First-principles data

Compound & Symmetry & System & Functional & Remark & Result \\
\hline
InGa6AlSb8 & P1 & neutral Sb vacancy (site 3 of 8), 32-atom cell, from the pure elements & PET-MAD-S 1.6+D3(BJ) (machine-learned potential) & - & E$_{form}$ 3.1 eV \\
Ba$_2$Se$_3$ & Cmc2$_1$, no. 36 & neutral Se monovacancy (site 3 of 3), Se-rich limit, 30-atom supercell & DFT-HSE06 & - & E$_{form}$ 0.4 eV \\
Fe$_2$Cu$_2$Ba$_3$O$_5$Se$_2$ & Fmmm, no. 69 & Mg on the Cu site, 1-in-4 replacement & PBEsol+DMFT & not the ground state & highest long-lived on-site d-electron moment in the paramagnetic (PM) phase 4.659 Bohr magnetons; largest instantaneous d-shell magnetic moment 4.690 Bohr magnetons \\
CuAg$_2$SbS$_4$ & I$\bar{4}$2m, no. 121 & P on the S site, 1-in-16 replacement & DFT-HSE06 & - & substitution energy E$_{sub}$ 1.5 eV \\
Ir$_7$Nb & Fm$\bar{3}$m, no. 225 & Ag on the Ir site (next to 12 Ir), 1-in-28 replacement & r2SCAN-L & - & electronic density of states near the Fermi level (within about 0.4 eV) 0.752 states/eV per atom \\
MoV$_{11}$ & Immm, no. 71 & (001) surface plane, 19.0-Å-thick slab & DFT (LDA) & - & calculated band gap 0.0 eV \\
SrZrO3 & Pnma & - & HISS & - & calculated largest energy gap near the Fermi level 6.206 eV; calculated E$_{gap}$ (HOMO-LUMO) 6.206 eV \\
CoRh$_7$ & Fm$\bar{3}$m, no. 225 & Ni on the Co site, 1-in-4 replacement & vdW-DF & not the ground state; doubtful: it includes the strain energy of another functional's geometry & substitution energy E$_{sub}$ 0.0 eV \\
Cs2Zn3Cd5P2As4 & Fmm2 & - & DFT-r2SCAN & - & formation energy -0.3 eV atom⁻¹ \\
Ga$_2$AlFe$_9$ & Immm, no. 71 & - & DFT-PBEsol & - & B$_0$ 200 GPa \\
ordered InP$_{0.25}$As$_{0.75}$ & Pmn2$_1$, no. 31 & neutral As monovacancy (site 1 of 3), 32-atom supercell, elemental reference states & BEEF-vdW & doubtful: it includes the strain energy of another functional's geometry & E$_{form}$ 1.6 eV \\
Fe$_4$YAs$_2$ & P4$_2$/mnm, no. 136 & (100) surface plane, 3.6-Å-thick slab & PBEsol+SOC & - & electronic density of states near the Fermi level (within about 0.2 eV) 0.894 states/eV per atom; highest spin moment of any atom 2.437 Bohr magnetons; maximum absolute local orbital moment 0.067 Bohr magnetons \\
RuIr5 & P4/mmm & (110) surface, 5.7 Å film & DFT-PBEsol & - & γ$_{surf}$ 3.4 J/m^2 \\
hcp barium & - & (10$\bar{1}$0) surface plane, 3.8-Å-thick slab & DFT-r2SCAN & - & electronic density of states near the Fermi level (within about 0.2 eV) 2.741 states/eV per atom \\
Zn$_3$Hg$_2$Se$_2$Te$_3$ & R3m, no. 160 & (11$\bar{2}$0) surface plane, 6.5-Å-thick slab & DFT (LDA) & - & electron affinity 4.3 eV \\
Ir$_2$Mo & - & (001) film, ~11 Å thick ({0001} of the parent hexagonal lattice) & DFT-r2SCAN & - & electronic density of states near the Fermi level (within about 0.2 eV) 0.849 states/eV per atom \\
BaSiP2O8 & C2/m & Sn substituting for P, 1 in 8 & DFT-r2SCAN & - & substitution energy E$_{sub}$ 7.3 eV \\
SnIn$_2$ZnAs$_4$ & I$\bar{4}$2m, no. 121 & - & DFT-HSE06 & - & calculated largest energy gap near the Fermi level 0.514 eV; calculated E$_{gap}$ (HOMO-LUMO) 0.514 eV \\
Sr3RhN3 & P63/m & (0001) surface, 5.3 Å film & DFT-r2SCAN & - & electronic density of states near the Fermi level (within about 0.2 eV) 1.214 states/eV per atom \\
WMoSSe3 & - & neutral Se vacancy (site 2 of 3) in a sheet, 36-atom cell & DFT (LDA) & - & calculated largest energy gap near the Fermi level 1.058 eV; calculated E$_{gap}$ (HOMO-LUMO) 1.058 eV \\
ZrHf$_3$SeTe$_7$ & Cm, no. 8 & - & SevenNet-0 (machine-learned potential) & doubtful: it includes the strain energy of another functional's geometry & formation energy -0.9 eV atom⁻¹ \\
Au$_2$ScMg & - & (110) film, ~9 Å thick, outermost Au replaced by Zn & DFT-HSE06 & - & calculated band gap 0.0 eV \\
TaZrHfSe$_6$ & R3, no. 146 & sheet, 1 monolayer & DFT (LDA) & doubtful: it includes the strain energy of another functional's geometry & formation energy -1.1 eV atom⁻¹ \\
neodymium phosphide (NdP) & Fm$\bar{3}$m, no. 225 & (001) surface plane, 8.7-Å-thick slab & DFT-r2SCAN & - & total magnetic moment per atom 1.5 μB per atom \\